Calculations on the reaction O-SiCl3* + H2O + H2O → O-SiCl2(OH)* + HCl + H2O (co-reactant's ligand exchange; following O-H* + SiCl4 → O-SiCl3* + HCl; the grafted Si is bonded to one O of the surface) on α-cristobalite SiO2(101) with 4.9 single Si-OH groups per nm² (1.63 nm² supercell) with ωB97M-V//r2SCAN+rVV10 with a CCSD(T) cluster correction (remark: not checked against measurements) yield an adsorption energy of both molecules together, before reaction, negative if bound of -1.36 eV, a reaction energy with both reactants and products at infinite separation of -0.15 eV, a reaction energy excluding product desorption (separated reactants to adsorbed products) of -0.96 eV and an E_des (both gaseous products together) of 0.81 eV.
With r2SCAN+rVV10, we obtain for the etch step (*Si)(*SiH)2Si(OH) + H2O(g) + H2O(g) → (*Si)(*SiH)Si(OH)2 + *SiH2 + H2O(g) (H2O breaking the Si-Si chain bond, with a second H2O as the proton's relay) on slab of Si(110) whose top-layer atoms are each capped with one H (cell area 1.25 nm²) (remark: not checked against measurements) a total binding energy of the two coadsorbed reactants relative to the free molecules and surface (negative if bound) of -0.87 eV, an E_rxn (non-interacting products minus non-interacting reactants) of 0.10 eV, a final-state energy relative to the separated reactants (products still adsorbed) of -0.11 eV and an energy required to desorb the volatile reaction product of 0.22 eV.
With ωB97M-V//r2SCAN+rVV10, we obtain for the reaction N-BCl2* + NH3 + NH3 → N-BCl(NH2)* + NH3·HCl (co-reactant's ligand exchange; following N-H* + BCl3 → N-BCl2* + HCl; the grafted B is bonded to one NH of the surface) on β-Si3N4(0001) with 6.0 NH2 and 6.0 NH per nm² (1.50 nm² cell) (remark: not checked against measurements) an adsorption energy of both molecules together, before reaction, negative if bound of -1.34 eV and a reaction energy excluding product desorption (separated reactants to adsorbed products) of -1.40 eV.